Calculated properties

With r²SCAN, we obtain for TaNbMo2 (space group P4/mmm) a L* of 77, a CIELAB a* of 3, a yellowness (b*) of -1 and a colour coordinate C* (CIELAB) of 3.

With r2SCAN shifted to the HSE06 gap, we obtain for SrMgSi2P4 (space group I-4) a real part of the refractive index at 589 nm with the electric field perpendicular to c of 3.56 and a c-axis refractive index at 589 nm of 3.29.

Calculations on YHg (space group No. 221) with r²SCAN yield a L* of 76, a CIELAB a* of 1, a yellowness (b*) of -3 and a colour coordinate C* (CIELAB) of 4.

With r²SCAN, we obtain for Mg2Ir5B2P (space group No. 127) an average QTAIM charge of Mg of 1.66 e, an average QTAIM charge of Ir of -0.69 e, an average QTAIM charge of B of 0.09 e and an average QTAIM charge of P of -0.04 e.

With r2SCAN+rVV10, we obtain for AgHgSe (space group No. 12) an E_f of -0.13 eV/atom.

With r²SCAN, we obtain for YAl4Sn (space group No. 216) an ε″ (interband, 0.5 eV) of 112, an ε″ (interband, 0.75 eV) of 61, an ε″ (interband, 1 eV) of 64, an ε″ (interband, 1.25 eV) of 78, an ε″ (interband, 1.5 eV) of 58 and an ε″ (interband, 2 eV) of 25.

With r²SCAN, we obtain for Y2Pd3Au2 (space group C2/m) an Y 4d contribution to N(E_F) in states per eV per Y atom of 0.56, a Pd 4d contribution to N(E_F) in states per eV per Pd atom of 0.099 and an Au 5d contribution to N(E_F) in states per eV per Au atom of 0.034.

With r²SCAN, we obtain for YAgSeS (space group No. 4) a mean atomic volume of 23.2 Å³/atom.

With r²SCAN, we obtain for Ti5In (space group Cmmm) an E_f of -0.12 eV/atom.

Calculations on Mg2B2O5 (space group P1) with r²SCAN yield a B–O nearest-neighbor distance of 1.34 angstrom and a Mg–O nearest-neighbor distance of 1.96 angstrom.

Calculations on Ce2CdN2Te2 (space group No. 137) with r²SCAN yield a m_n* parallel to the (001) plane of 11 m0 and an effective electron mass in the c direction of 40 m0.

With GW (G₀W₀@r2SCAN), we obtain for BaY2Si2O7F2 (space group No. 2) a calculated E_gap of 8.18 eV.

With r²SCAN, we obtain for Tm4Ni13C4 (space group Cmmm) (remark: metallic, and in good metals electrons carry most of the heat) a bulk/shear modulus ratio of 2.40, a longitudinal sound velocity of 5.40 km/s, a transverse speed of sound of 2.79 km/s, an average speed of sound of 3.13 km/s, a T_D of 402 K and a κ_ph,min of 1.1 W/(m K).

Calculations on Ru3CuGa4 (space group No. 47) with r²SCAN yield an ε″ (interband, 3 eV) of 13 and an ε″ (interband, 5 eV) of 7.6.

With r²SCAN, we obtain for Y2GeO4(CO3) (space group No. 2) an energy above the ground-state hull of 0.0 meV atom⁻¹, an atomization energy per atom of 6.37 eV/atom and a crystal density of 4.74 g/cm³.

Calculations on CoVSe2 (space group No. 115) with r2SCAN+rVV10 (remark: metallic, and in good metals electrons carry most of the heat) yield a bulk/shear modulus ratio of 1.48, a longitudinal sound velocity of 3.36 km/s, a transverse speed of sound of 2.00 km/s, an average speed of sound of 2.22 km/s, a T_D of 242 K and a κ_ph,min of 0.55 W/(m K).

Calculations on Ag8VS6 (space group No. 31) with HSE yield a calculated E_gap of 1.03 eV.

With r2SCAN+U, we obtain for Fe2O(BO3) (space group No. 7) an E_f of -2.02 eV/atom.

With r²SCAN, we obtain for La2Pt8Ge (space group Amm2) a L* of 81, a CIELAB a* of 2, a yellowness (b*) of 4 and a colour coordinate C* (CIELAB) of 5.

With r²SCAN, we obtain for LaPd6Pt6 (space group No. 71) a La 5d contribution to N(E_F) in states per eV per La atom of 0.20, a La 4f contribution to N(E_F) in states per eV per La atom of 0.023, a Pd 4d contribution to N(E_F) in states per eV per Pd atom of 1.04 and a Pt 5d contribution to N(E_F) in states per eV per Pt atom of 1.22.

Calculations on RbY(SeO3)2 (space group Pnma) with r2SCAN shifted to the HSE06 gap yield a n(0) of 1.74, an optical dielectric constant of 3.03, a n at 589 nm of 1.77, an optical anisotropy Δn in the long-wavelength limit of 0.102, a Δn at 589 nm of 0.110 and a reciprocal dispersive power of 41.

With r²SCAN, we obtain for Ti4W2Si3C3 (space group C2/c) a g(E_F) of 0.47 per eV per atom.

With r²SCAN, we obtain for Zr4C2As (space group Cmcm) a bulk modulus K of 171 GPa.

Calculations on YSc2Hf (space group No. 160) with r²SCAN yield an E_f of 0.10 eV/atom.

With r²SCAN, we obtain for CaZn3Al2 (space group No. 63) an optical reflectivity R at 450 nm of 73 %, an optical reflectivity R at 550 nm of 70 %, an optical reflectivity R at 633 nm of 68 % and an optical reflectivity R at 650 nm of 67 %.

With r2SCAN+rVV10 shifted to the HSE06 gap, we obtain for MnSbO2At (space group No. 11) a refractive index along the b axis at 589 nm of 2.49, a refractive index n at 20° from [100] (λ = 589 nm) of 2.61 and a refractive index (589 nm, 18° from c) of 2.76.

With r2SCAN+U, we obtain for Cr4Si2O7Cl2 (space group Pc) an E_f of -2.26 eV/atom.

With r²SCAN, we obtain for Zr2VPt9 (space group No. 123) a ρλ along the worst axis of 33.6 ×10⁻¹⁶ Ω m² and a spin polarization of the current of 1 %.

With r²SCAN, we obtain for FeNiCu (space group No. 44) a Re ε_r at 633 nm wavelength of -3.6 and an imaginary permittivity ε″ at 633 nm of 25.

With r2SCAN+rVV10, we obtain for CaLaAgTe3 (space group No. 11) an average electron effective mass of 0.42 m0.

With r²SCAN, we obtain for Ti2TlC MAX phase a bulk modulus K of 135 GPa.

Calculations on MgMnV(PO4)2F2 (space group No. 2) with r2SCAN+U shifted to the HSE06 gap yield a refractive index (589 nm, 31° from c) of 0.79, a refractive index n at 6° from [100] (λ = 589 nm) of 1.44 and a refractive index at 589 nm for light polarized at 49° to b of 1.78.